DFT results

Cd3Zn4S3Te4 (R3m), substitutional bismuth impurity at the tellurium site (Bi_Te) (next to 1 Cd and 3 Zn), 1 in 12 by r2SCAN+D3(BJ)-ATM (remark: doubtful) => net spin moment of the cell 0.213 μB, largest spin moment on one atom 0.043 μB
Fr2NaFeCl6 (Fm-3m), substitutional titanium impurity at the iron site (Ti_Fe), 1 in 4 by r2SCAN+rVV10 (remark: doubtful: the moment doesn't fit the electron count, so bands are partly filled on this k-mesh) => net spin moment of the cell 14.52 μB, largest spin moment on one atom 3.995 μB
LaBiAl2O6 (R3), substitutional tin impurity at the bismuth site (Sn_Bi), 1 in 4 by r2SCAN+rVV10 => net spin moment of the cell 1 μB, largest spin moment on one atom 0.235 μB
AgNCO (P21/m), substitutional platinum impurity at the silver site (Pt_Ag), 1 in 8 by N12 => net spin moment of the cell 1 μB, largest spin moment on one atom 0.412 μB
Cd3ZnSn2O8 (Pm), neutral tin-site vacancy (V_Sn) (site 1 of 2), 28-atom cell by N12 => net spin moment of the cell 4 μB, largest spin moment on one atom 0.671 μB
Al4PAs3 (P-4m2), Si substituting for P, 1 in 4 by r2SCAN+D3(BJ)-ATM (remark: doubtful) => net spin moment of the cell 0.259 μB, largest spin moment on one atom 0.069 μB
CuAlTe2 (I-42d), Hf substituting for Al, 25% Hf by optB86b-vdW+U => net spin moment of the cell 0.955 μB, largest spin moment on one atom 0.502 μB
Ba3ZrTi2O9 (Amm2), substitutional hydrogen impurity at the oxygen site (H_O) (next to 1 Ti), 1 in 18 by r2SCAN (remark: doubtful: the moment doesn't fit the electron count, so bands are partly filled on this k-mesh) => net spin moment of the cell 0.872 μB, largest spin moment on one atom 0.305 μB
Mg5Zn3O8 (I4/mmm), substitutional copper impurity at the magnesium site (Cu_Mg) (site 2 of 2), 1 in 10 by r2SCAN => net spin moment of the cell 1 μB, largest spin moment on one atom 0.652 μB
YVO4 (I41/amd), substitutional rhodium impurity at the yttrium site (Rh_Y), 1 in 6 by r2SCAN => net spin moment of the cell 4 μB, largest spin moment on one atom 2.707 μB
Fr2CdTe2 (Ibam), substitutional copper impurity at the cadmium site (Cu_Cd), 1 in 6 by PBEsol => net spin moment of the cell 1 μB, largest spin moment on one atom 0.224 μB
Sn6SiO8 (F-43m), Mn substituting for Sn, 16.7% Mn by mTASK => net spin moment of the cell 5 μB, largest spin moment on one atom 4.622 μB
RbTbS2 (R-3m), substitutional cesium impurity at the rubidium site (Cs_Rb), 1 in 7 by PBEsol => net spin moment of the cell 42 μB, largest spin moment on one atom 5.864 μB
Ba5Bi2O2 (P4/mmm), neutral bismuth-site vacancy (V_Bi) (8-fold site), 36-atom cell by DD-r2SCANH (remark: doubtful) => net spin moment of the cell 1 μB
Ag2CdGeS4 (Pmn21), substitutional iron impurity at the silver site (Fe_Ag), 1 in 8 by r2SCAN+rVV10 => net spin moment of the cell 3.074 μB, largest spin moment on one atom 2.908 μB
Ba2ZrTiO6 (Fm-3m), substitutional gallium impurity at the titanium site (Ga_Ti), 1 in 4 by r2SCAN+D3(BJ)-ATM (remark: doubtful) => net spin moment of the cell 0.333 μB, largest spin moment on one atom 0.032 μB